r2SCAN predicts that Pt4Fe2Cr (P4/mmm) has a ΔEf of -0.4 eV/atom.
r2SCAN+U predicts that NiSrO3 (R-3m) has a ΔEf of -1.8 eV/atom.
HSE06+D3 gives Ti13P2S27 (P3) a ΔEf of -1.3 eV/atom.
r2SCAN predicts that Bi6PdY12Se5 (C2/m) has a ΔEf of -1.4 eV/atom.
r2SCAN predicts that Ca3Sc7Pt9 (R3m) has a ΔEf of -1.2 eV/atom.
r2SCAN predicts that W2O7 (I-4) has a ΔEf of -2.0 eV/atom.
r2SCAN gives Al5Ru12Zr9Cs2Sb2 (P-4m2) a ΔEf of -0.7 eV/atom.
r2SCAN gives Ti4HfN4 (C2/c) a ΔEf of -1.8 eV/atom.